Simulation summary

## surface step Ti(C2H5)F3* + H* ⟶ TiF3* + C2H6* on Al3Ti(110) terminated by Al
rev-vdW-DF2 results
transition-state Ti–C bond length for the bond being broken: 2.28 Å
d_TS(C-H), forming bond: 1.53 Å
ν‡ (magnitude of the imaginary frequency, fixed slab): 852 1/cm
transition-state net Bader charge of the adsorbate: -1.76 e
zero-point energy correction to the forward activation energy: -0.02 eV

## gas-phase dissociation WCl5(NCMe) → WCl4(NCMe) + Cl, NCMe: acetonitrile
r2SCAN-D4//ωB97X-D3(BJ) results
remark: not checked against measurements
energy required to break the bond at T = 0 K: 2.77 eV

## a-InGaZnO4, O atom (bonded to 1 In and 2 Ga; 1.70 Å from the defect) at interstitial H (charge +1; as a hydroxyl; nearest metals Ga at 2.5 Å, Zn at 2.5 Å, Zn at 2.7 Å, Ga at 2.8 Å and Ga at 3.0 Å)
DFT-r2SCAN results
remark: such values missed their lab check; a learned potential made the glass; includes a lasting rearrangement of the glass
¹⁷O quadrupole coupling C_Q (eQV_zz/h): -4.77 MHz
EFG asymmetry parameter η: 0.57

## amorphous In-Ga-Zn oxide (In:Ga:Zn = 1:3:6), In atom (bonded to 5 O at 2.07 to 2.22 Å), defect-free, quenched sample 3
DFT-r2SCAN results
remark: such values missed their lab check, which had only other elements; a learned potential made the glass
QCC C_Q for In-115: 261 MHz
EFG asymmetry parameter η: 0.67